the aqueous cleavage of the Si-N bond of Si(OPO(OH)2)(OH)2-NHSiH3 (a cluster model of nitride in phosphoric acid) by HF2⁻ with NH4⁺ (3 further explicit waters, etchant at 1 mol/L, its parts already together, associative path) was studied in ωB97M-V/SMD//B3LYP-D4 (remark: this method missed its lab check), where its ΔG of the reactant complex vs. separated reactants (25 °C) equals 6.4 kJ/mol, its G_rel of the Si–F bond-forming, H-transfer transition state TS1 (25 °C, zero at separated reactants) equals 19.6 kJ/mol, its G(adduct intermediate) − G(separated reactants) at 25 °C equals -41.7 kJ/mol, its ΔG of TS2 vs. separated reactants (Si–N cleavage, 25 °C) equals -28.8 kJ/mol and its relative Gibbs energy of the post-reaction complex (25 °C, separated reactants as zero) equals -87.3 kJ/mol. Within rev-vdW-DF2, a 3-atom Ti cluster on hydroxylated monoclinic HfO2(-111), with 2.3 terminal OH and 2.3 bridging OH per nm² (energetically lowest form found, including reactive binding to the surface) (remark: the same calculation in r2SCAN+rVV10 missed its lab check; it reacts with the surface, and a lower structure may well be missing) is found to have an excess energy per atom relative to the bulk metal of 0.79 eV and a mean adsorption energy per atom relative to free atoms (positive = exothermic) of 4.59 eV. Within r2SCAN+rVV10//rev-vdW-DF2, the reaction Rh(cod)(Cp)* → Rh(cod)* + (Cp)* on Rh(211) precovered with 7.3 CO per nm² (1.78 nm² cell, cod: 1,5-cyclooctadiene) (remark: the same calculation in rev-vdW-DF2 missed its lab check on clean surfaces' barriers; an adsorbate's ring lies on the surface, and has nearly left its metal; the slab's lower magnetic state isn't used) is found to have a forward activation barrier from the adsorbed reactant of 0.07 eV. Within DFT-r2SCAN, Mn-for-Co substitution at the coincidence-site-lattice interface of CoSi2(111) (Si-terminated) and Ru(0001) (1 solute per 0.86 nm², 7:13 surface unit cell match, twist angle 5.2°, Ru strain 2% and 2%) (remark: this method missed its lab check; an idealized interface, with no sites tried inside the Ru; the conductor would break within itself first) is found to have a Rice-Wang change in cleavage work per impurity atom (negative when embrittling), impurity left on the Ru side of the cleaved interface of 1.11 eV and a work of separation with solute minus that without, per area (solute on the Ru side of the fracture) of 0.21 J/m^2. Within PBEsol ΔSCF on r2SCAN geometries, substitutional B on the Be site in wurtzite beryllium oxide (charge -3, atom: O with 1 B at 1.38 Å and 2 Be at 1.53 to 1.57 Å, 1.4 Å from the defect) (remark: such values missed their lab check) is found to have an EB(O 1s) − EB(O 1s, perfect crystal) of -2.65 eV. An O atom (of a hydroxyl; neighbours Zn at 1.99 Å (which has 5 O), In at 2.25 Å (6 O), In at 2.33 Å (5 O); H at 0.988 Å; 0.99 Å from the defect) at interstitial H (charge +1; as a hydroxyl; nearest metals Zn at 2.5 Å, In at 2.8 Å, In at 2.9 Å, In at 2.9 Å and In at 3.0 Å) in amorphous In-Ga-Zn oxide (In:Ga:Zn = 10:1:1) (1 eV broadening, energy scale calibrated to ZnO's measured peak) was studied in LAK with a full core hole on r2SCAN geometries (remark: such values missed their lab check; a learned potential made the glass), where its photon energy at which the O K-edge absorption cross section first reaches 0.25 Mb equals 533.39 eV, its centroid energy of the O K-edge absorption spectrum between 528 and 548 eV equals 539.40 eV and its E_peak of the O K-edge absorption (single peak) equals 538.6 eV. Within r2SCAN on HSE06 geometries, substitutional W on the Hf site next to substitutional La on the Zr site in ordered Hf0.5Zr0.5O2 (Pc) (polar orthorhombic phase, Hf and Zr in alternate (001) planes, charge -3, spin 1, about C1 symmetry, nucleus: Zr with 7 O at 2.06 to 2.22 Å, 3.46 Å from the atom with the most spin) (remark: not checked against measurements) is found to have a quadrupolar coupling constant of ⁹¹Zr of 24.4 MHz. Substitutional Ti on the Hf site next to substitutional Al on the Si site in hafnon (hafnium silicate) (charge +2, spin 3/2, about C1 symmetry, nucleus: O with 1 Al at 1.81 Å and 2 Hf at 2.20 to 2.37 Å, with the most spin) was studied in DD-PBE0 on HSE06 geometries, where its isotropic ¹⁷O hyperfine constant A_iso equals -16.2 MHz, its ¹⁷O dipolar hyperfine coupling T (A∥ = a_iso + 2T) equals -42.8 MHz, its CQ(¹⁷O) equals -14.9 MHz and its site spin magnetisation (Voronoi-cell integration) equals 0.865 electrons. An In atom (neighbours O at 2.10, 2.16, 2.19, 2.20 and 2.23 Å; nearest metal Zn at 2.95 Å; 2.63 Å from the defect) at an O vacancy with one H 3.9 Å away (charge 0; as H on metal; the missing O was bonded to 1 In and 3 Zn; the metals nearest to the vacant site are In at 1.9 Å, Zn at 1.9 Å, In at 2.4 Å, In at 2.6 Å and Zn at 3.2 Å) in amorphous oxide of In and Zn in the atomic ratio 1:2 was studied in LAK on r2SCAN geometries (remark: a learned potential made the glass; it may ionize in a larger cell; this form is never the stable one in HSE06), where its atomic s spin population ρs in the PAW sphere equals 0.000 electrons, its p component of the local spin magnetization in the PAW sphere equals 0.000 electrons and its l = 2 spin population in the atom's PAW augmentation sphere equals 0.002 electrons. Vacancy-mediated Pt diffusion in rhodium silicide (Pnma) (at a Si lattice site with a paired Si vacancy, cell axes ordered b < a < c) was studied in PBEsol on r2SCAN geometries (remark: not checked against measurements; an upper bound; activation energies built on it missed their lab check), where its Em along [010] equals 0.62 eV, its upper bound on the migration barrier for three-dimensional diffusion equals 1.97 eV and its energy of the highest solute–vacancy exchange transition state above the lowest-energy solute–vacancy pair equals 0.04 eV. Substitutional Ga on the Ge site in ordered GeSe0.75S0.25 (P-1) (ordered alloy, 2i site coordinated by 1 S and 2 Se, mean distance 2.53 Å) was studied in r2SCAN+rVV10 with HSE06 band edges (remark: this method missed its lab check), where its highest stable charge state equals 1 e and its minimum stable charge q_min equals -1 e. Within r2SCAN with half a core hole, an O atom (neighbours Ga at 1.83 Å (which has 4 O), Ga at 1.90 Å (5 O), Zn at 1.92 Å (4 O)) in In-Ga-Zn oxide (amorphous, 1:2:1 metal atomic ratio) (pristine, quenched model 5, 1 eV broadening, energies calibrated against the measured ZnO peak) (remark: such values missed their lab check; a learned potential made the glass) is found to have a photon energy at which the O K-edge absorption cross section first reaches 0.25 Mb of 532.56 eV, a centroid energy of the O K-edge absorption spectrum between 528 and 548 eV of 539.40 eV, a photon energy of the 1st of 2 absorption maxima at the oxygen K edge of 538.5 eV and an absorption peak position E_peak at the O K edge (peak 2 of 2) of 545.6 eV. The band of the Hf-N stretch of N bonded to two C and Hf (mixed with the rock of CH3 bonded to N; one mode per cell) at the reacting site before the step N-Hf(NH2)(NMe2)2* + NH3 → N-Hf(NH2)2(NMe2)* + HNMe2 (earlier: Hf(NMe2)4 binds at N-H and loses NMe2 as HNMe2, then NH3 replaces the grafted group's NMe2 with NH2, releasing HNMe2) on β-Si3N4(0001) surface terminated with 6.0 NH2 and 6.0 NH per nm² (A_cell = 1.5 nm²) was studied in DFT-PBEsol (remark: not checked against measurements), where its IR intensity per cell from the dynamic dipole normal to the surface equals 0.9 km/mol. B on Si's site next to C on Si's site in 3C-SiC (F-43m) (3C polytype, charge 0, Cs symmetry, local vibrational mode: the 5th highest of 6, in a phonon gap) was studied in DFT-r2SCAN (remark: its lab check passed, but had no case like this), where its ¹²C→¹³C isotope shift of the harmonic frequency for the defect's C atom equals -3.7 cm-1. Within r2SCAN+rVV10, a shorted capacitor of wurtzite Al0.67Sc0.33N (0001) between Pt(111) electrodes (8 cation planes thick, ordered alloy with zigzag chains of the rarer cation, fcc Pt strained to fit the film, abrupt single-domain model, with Mo in place of the metal of the electrode's first plane at its top interface, polarized away from the top interface) (remark: not checked against measurements) is found to have a bulk-averaged out-of-plane polar cation–anion offset Δz_bulk of 0.50 Å. Substitutional Ga on the Zr site next to substitutional C on the O site in monoclinic zirconia (charge +2, spin 1/2, on the O site with 3 Zr at a mean 2.09 Å, about C1 symmetry, nucleus: Zr with 6 O at 2.02 to 2.28 Å and 1 C at 2.68 Å, 2.68 Å from the atom with the most spin) was studied in DFT-HSE06, where its quadrupolar coupling constant of ⁹¹Zr equals -61.3 MHz, its electric field gradient asymmetry parameter equals 0.22, its site spin magnetisation (Voronoi-cell integration) equals 0.146 electrons, its s contribution to the site's PAW-sphere spin magnetisation equals 0.009 electrons, its integrated p spin density inside the atomic PAW sphere equals 0.003 electrons and its d contribution to the site's PAW-sphere spin magnetisation equals 0.075 electrons.